Computed values

Calculations on Ba<sub>4</sub>PI<sub>5</sub> (space group #12) with PET-OMAD-S (machine-learned potential) yield a volume of 46.1 A^3/atom.